Simulation summary

| crystal | symmetry | theory | remark | result |
|---|---|---|---|---|
| Ca2IrPt3Si4 | P-4m2 | r2SCAN | - | mean net atomic charge of Ca from Bader analysis 1.42 e; mean net atomic charge of Ir from Bader analysis -1.29 e; mean net atomic charge of Pt from Bader analysis -1.82 e; mean net atomic charge of Si from Bader analysis 0.98 e |
| C32H30Mn2N2O10 | P-1 | r²SCAN+rVV10 shifted to the HSE06 gap | - | calculated absorption onset energy minus bandgap 0.01 eV; direct absorption onset at α = 10 μm⁻¹ 4.24 eV; absorption coefficient at 589 nm from direct transitions 0.00 per μm; theoretical maximum power conversion efficiency of a 0.5 μm thick solar cell from direct absorption 1.2 % |
| Y2IrAgGa4 | Amm2 | r2SCAN | - | ρλ along the worst axis 26.2 ×10⁻¹⁶ Ω m² |
| Ta2CoRhSn2 | Pm | HSE06 | - | calculated minimum direct band gap 1.39 eV; calculated band gap in the presence of spin-orbit coupling 1.19 eV; calculated SOC-corrected minimum direct gap 1.31 eV |
| Zr3Pd2Cu | P4/mmm | r2SCAN | - | nearest-neighbour bond length d(Zr–Cu) 2.84 Å; nearest-neighbour bond length d(Zr–Pd) 2.88 Å |
| ScCoAs | P-62m | r2SCAN | - | net magnetization 0.00 μB/atom |
| FrAlP2S7 | C2 | r²SCAN+rVV10 | - | me* 1.40 m_0 |
| MnSn2F6 | C2/c | r²SCAN+U | - | valence band edge splitting ΔEv between spin channels 0.10 eV; energy of the other spin channel's band edge above the conduction band minimum 0.17 eV |
| AlV2F9 | P-3m1 | r²SCAN+U | - | bandgap pressure coefficient αP -10.2 meV/GPa; calculated derivative of the band gap with respect to ln V 1.23 eV; calculated direct-gap volume deformation potential aV 0.65 eV; fractional change in magnetic moment per fractional change in volume 0.09; K 120 GPa |
| Na2InCrO4 | P2/m | HSE06 | - | calculated energy band gap 4.25 eV |
| CaSn7 | Fm-3m | r2SCAN | - | R(450 nm) 85 %; R(550 nm) 85 %; R(633 nm) 85 %; R(650 nm) 85 % |
| Ti4WMn5 | P4/mmm | r2SCAN | - | C11 327 GPa; C12 84.4 GPa; C13 71.9 GPa; C33 282 GPa; C44 67.7 GPa; C66 74.7 GPa |
| Ti3VFe4 | P4/mmm | r2SCAN | metallic, and in good metals electrons carry most of the heat | Pugh's ratio B/G 1.47; P-wave velocity VP 5.65 km/s; transverse wave speed cT 3.38 km/s; vm 3.74 km/s; Debye temperature θD 469 K; minimum lattice thermal conductivity κ_min 1.2 W/m·K |
| Sc2CBr2 | P-3m1 | r²SCAN+rVV10 | - | ΔE(VB1–VB2) 0.00 eV |
| Na2Tl3InI6 | C2/m | r²SCAN+rVV10 | - | enthalpy of formation -0.91 eV/atom |
| RbTlAu2S2 | Amm2 | r²SCAN + SOC | - | valence-band spin splitting Δv 1 meV; valence-band spin-splitting constant 0.12 eV Å; CB spin splitting 100 meV; coefficient α of the linear-in-k spin splitting in the conduction band 0.85 eV Å |
| ordered Ba0.5Sr0.5BiO3 | P2_1 | r2SCAN | - | mean net atomic charge of Ba from Bader analysis 1.59 e; mean net atomic charge of Sr from Bader analysis 1.64 e; mean net atomic charge of Bi from Bader analysis 2.24 e; mean net atomic charge of O from Bader analysis -1.29 e |
| V2Fe5SiB2 | P4/mbm | r2SCAN | - | ρλ along the worst axis 67.3 ×10⁻¹⁶ Ω m² |
| Sn2SbSe | P4mm | r²SCAN+rVV10 | - | electric field gradient Vzz at Sb -7.76 ×10²¹ V/m²; Sb quadrupolar asymmetry parameter ηQ 0.00; size of the Sb NMR quadrupolar coupling CQ 102 MHz; highest NQR transition frequency for Sb 30.6 MHz; electric field gradient Vzz at Se 1.20 ×10²¹ V/m²; Se quadrupolar asymmetry parameter ηQ 0.00 |
| NbAg4Zn5 | P4/mmm | r2SCAN | - | volume per atom 15.6 Å3/atom |
| Cs2SeS4 | C2/m | r²SCAN+rVV10 shifted to the HSE06 gap | - | index of refraction at 589 nm approximately perpendicular to the bc-plane 2.15; index of refraction for b-polarized light (589 nm) 3.18; RI at 589 nm (6° from the c axis) 3.68 |
| C7H5BrN2 | P2_1/c | r²SCAN+rVV10 shifted to the HSE06 gap | - | index of refraction for b-polarized light (589 nm) 1.66; RI at 589 nm (7° from the c axis) 1.88; index of refraction at 589 nm approximately perpendicular to the bc-plane 2.29 |
| CaLa5Ag4 | P4/mmm | r2SCAN | - | volume per atom 30.6 Å3/atom |
| Zr3V3C | Fd-3m | r2SCAN | - | average QTAIM atomic volume of Zr 16.1 Å3; average QTAIM atomic volume of V 17.7 Å3; average QTAIM atomic volume of C 15.0 Å3 |